{"compound": "Ti5PtZn2", "space_group": "I4/mmm", "system": "(100) surface, 7.6 Å film", "method": "HISS", "remark": "doubtful: it includes the strain energy of another functional's geometry", "surface energy per unit area [J/m^2]": 2.0}
{"compound": "TiPSe", "system": "(001) film, about 12 Å thick (on the ordered crystal's own axes), with S for the outermost Se", "method": "r²SCAN", "work function [eV]": 5.4}
{"compound": "Y4Ir2Pd", "space_group": "R-3m", "system": "(0001) surface, 15.6 Å film", "method": "vdW-DF-C09", "work function [eV]": 1.9}
{"compound": "NbRu2Ni", "space_group": "P4/mmm", "system": "Ta substituting for Nb, 1 in 8", "method": "GGA-PBEsol", "substitutional energy [eV]": -0.2}
{"compound": "Ag2CdGeS4", "space_group": "Pmn21", "system": "Se substituting for S (site 2 of 3), 1 in 16", "method": "SevenNet-0 (machine-learned potential)", "substitutional energy [eV]": 0.1}
{"compound": "monoclinic gallium(III) sulfide", "space_group": "Cc", "system": "Bi on the S site (site 2 of 3), substitution level 1/18", "method": "GGA-PBEsol", "calculated HOMO-LUMO energy gap ΔE_HL [eV]": 0.000}
{"compound": "Au4Ag3In2", "space_group": "C2/m", "system": "(100) surface plane, film 8.8 angstroms in thickness", "method": "HSE", "remark": "doubtful: it includes the strain energy of another functional's geometry", "surface energy per unit area [J/m^2]": 0.8}
{"compound": "CsRbH2Br2Cl2", "space_group": "C2", "method": "GGA-PBEsol", "S-wave velocity of the polycrystalline material [km/s]": 1.308, "Debye temperature from elastic constants [K]": 140.2}
{"compound": "Mo2Ga2C", "space_group": "P6_3/mmc", "system": "Si on the Mo site, substitution level 1/16", "method": "r2SCAN+D3(BJ)-ATM", "remark": "doubtful", "substitutional energy [eV]": 2.8}
{"compound": "Sr3Rh4Bi4", "space_group": "I-42m", "system": "Cu on the Rh site, substitution level 1/12", "method": "r²SCAN", "electronic DOS in a window of about ±0.4 eV centered on the Fermi energy [states/eV per atom]": 0.629, "spin polarisation near the Fermi level [%]": 10.97, "net spin magnetization integrated over the cell [Bohr magnetons]": 4.192, "max. atomic spin moment m_s [Bohr magnetons]": 0.411}
{"compound": "Ba4SbTe2Br", "space_group": "I4/mmm", "method": "SCAN", "remark": "doubtful: it includes the strain energy of another functional's geometry", "heat of formation [eV per atom]": -1.9}
{"compound": "V3Cr", "space_group": "P4/mmm", "system": "(110) surface, 8.2 Å film", "method": "HSE", "work function [eV]": 4.9}
{"compound": "Ag2Cu3Al", "space_group": "P2/m", "system": "(110) surface plane, film 9.4 angstroms in thickness", "method": "GGA-PBEsol", "electronic DOS in a window of about ±0.2 eV centered on the Fermi energy [states/eV per atom]": 0.332}
{"compound": "ordered ScSe0.5S0.5", "space_group": "R3m", "system": "neutral vacant Sc site (site 2 of 2), 52 atoms per supercell", "method": "GGA-PBEsol", "remark": "doubtful: the average over energy may be far from the value at the Fermi level itself, and can even change the other way", "electronic DOS in a window of about ±0.4 eV centered on the Fermi energy [states/eV per atom]": 0.335}
{"compound": "K2Ir2TeSe3", "space_group": "Cm", "method": "MACE-MPA-0 (machine-learned potential)", "Voigt–Reuss–Hill shear modulus [GPa]": 26.21, "Young's modulus (Voigt–Reuss–Hill average) [GPa]": 67.35, "maximum zone-centre vibrational frequency of the computational cell [cm⁻¹]": 193.3, "excess enthalpy over a mechanical mixture of R-3m KIrTe2 and R-3m KIrSe2 [meV/atom]": 15.70, "polycrystalline Poisson's ratio ν (Hill average)": 0.285, "longitudinal sound velocity v_l (polycrystalline) [km/s]": 3.543}
{"compound": "americium(III) chloride", "space_group": "P6_3/m", "system": "(0001) surface plane, film 8.2 angstroms in thickness", "method": "HSE", "remark": "doubtful: it includes the strain energy of another functional's geometry", "surface energy per unit area [J/m^2]": 0.1}